[r2SCAN] IrNa2F6 in P42/mnm: E_above_hull = 0.0 meV/atom, cohesive energy = 3.97 eV atom⁻¹, density = 4.67 g/cm^3, ΔE_f with SOC = -2.380 eV atom⁻¹, binding energy per atom relative to free atoms (SOC included) = 3.91 eV atom⁻¹